DFT results

Calculations on a neutral Ca vacancy (20-fold site) in Ca3Pt7Al2 in C2/m (36-atom cell, from the pure elements) with HSE06 (remark: doubtful: it includes the strain energy of another functional's geometry) yield an E_form of 2.51 eV.

Calculations on a neutral Al-on-Ga antisite in Fe6Ga2Al in C2/m (27-atom cell, from the pure elements) with r2SCAN yield an E_form of -0.27 eV.

Calculations on a nanosheet of NbTe2 with LDA yield a computed energy gap of 0.00 eV.

With PBEsol, we obtain for SnInPt4Ba2(10-10) in P-3m1 (8.0 Å thin film) an E_surf of 1.21 J/m2.

With SevenNet-l3i5 (machine-learned potential), we obtain for GaIn2Mg3 in Cmmm a bulk modulus B0 of 41 GPa.

With HSE06, we obtain for Be3ZnO4 in I-42m an average volume per atom of 7.9 Å³/atom.

With r2SCAN, we obtain for a neutral F vacancy defect (2-fold site) in MgRa2F6 in I4/mmm (45-atom supercell, elemental reference states) an E_form of 7.00 eV.

With PET-OMat-S (machine-learned potential), we obtain for Ni2Fe in P-62m an average volume per atom of 11.2 Å³/atom.

Calculations on substitutional In on the Co site in double perovskite PtCoLa2O6 (1/4 substitution) with r2SCAN yield a net magnetic moment of the simulation cell (spin only) of 8 μB and a largest local spin magnetic moment μ_spin of 2.557 μB.

With LDA, we obtain for Sb substituting for C in MgCN2 in R-3m (1 in 8) (remark: doubtful) a computed widest band gap in the vicinity of the Fermi level of 1.389 eV.

Calculations on MgCa2Te2S in Immm with HSE06 yield a ρ of 3.923 g/cm3, an average nearest-neighbor distance ⟨dNN⟩ of 2.858 Å, an a-axis lattice constant of 4.171 Å, a b-axis length of 6.230 Å, a c of 12.76 Å and an average bond length from S to its 6 closest atoms of 2.917 Å.

Calculations on a sheet of PbO in Pnma (1 layer) with LAK yield a conduction band minimum below the vacuum level of 1.94 eV.